DFT results

Task: estimate the PET-OMat-S (machine-learned potential) result for Ir8Fe [I4/mmm].
Answer: E_f -0.02 eV/atom

Q: What does LDA give for CuOF [Pna2_1] (remark: doubtful)?
A: The E_f is -0.98 eV/atom.

Q: What does AM05 give for Sc4HgP4Te [R3m] (remark: doubtful: it includes the strain energy of another functional's geometry)?
A: The E_f is -0.97 eV/atom.

Task: estimate the GGA-PBEsol result for Cs2TeO2F4 [I4/mmm].
Answer: E_f -2.15 eV/atom

Q: What does r²SCAN give for BiLuMg2O6 [R3]?
A: The E_f is -2.53 eV/atom.

Task: estimate the GGA-PBEsol result for Zn4AgBa5 [P4/mmm].
Answer: E_f -0.14 eV/atom

Task: estimate the r²SCAN result for MoZr2Li [P4/mmm].
Answer: E_f 0.10 eV/atom

Q: What does r²SCAN give for Pb2SnCd2Te5 [R3m]?
A: The E_f is -0.41 eV/atom.

Q: What does vdW-DF3-opt2 give for ordered Rb0.8Cs0.2H [R-3m] (remark: doubtful: it includes the strain energy of another functional's geometry)?
A: The E_f is -0.26 eV/atom.

Task: estimate the HSE result for In2MgSe2S2 [C2].
Answer: E_f -0.90 eV/atom

Task: estimate the HSE result for Cd4AuAgZr2 [Amm2].
Answer: E_f -0.17 eV/atom

Task: estimate the rSCAN result for InNiPdMg [F-43m].
Answer: E_f -0.43 eV/atom

Q: What does SevenNet-l3i5 (machine-learned potential) give for CdCa2Sb2 [Cmc2_1]?
A: The E_f is -0.80 eV/atom.

Task: estimate the SevenNet-l3i5 (machine-learned potential) result for MoCuSe4 [P1] (P1-type order, 67% pairs of dissimilar atoms).
Answer: E_f -0.19 eV/atom

Q: What does TM give for NaAgBaSe2 [Cmme]?
A: The E_f is -1.06 eV/atom.

Task: estimate the BEEF-vdW result for PtCd2O4 [Cmmm].
Answer: E_f -0.88 eV/atom

Task: estimate the MACE-MPA-0+D3(BJ) (machine-learned potential) result for BiK2SbO4 [C2].
Answer: E_f -1.68 eV/atom

Task: estimate the HSE result for Ta2TiYO8 [I-4].
Answer: E_f -3.17 eV/atom

Q: What does rev-vdW-DF2 give for PbBiTe3 [P-31m]?
A: The E_f is -0.05 eV/atom.

Q: What does HSE give for Mn4Ca4P4CN3 [I4mm] (remark: doubtful: it includes the strain energy of another functional's geometry)?
A: The E_f is -0.49 eV/atom.

Task: estimate the r²SCAN result for Cd5SeTe4 [I-4m2].
Answer: E_f -0.60 eV/atom

Task: estimate the BEEF-vdW result for Sr2SI2 [R-3m].
Answer: E_f -2.07 eV/atom

Q: What does SCAN give for Al2NP [R3m]?
A: The E_f is -0.84 eV/atom.

Q: What does HSE give for NiV3TiZr [R3m]?
A: The E_f is -0.08 eV/atom.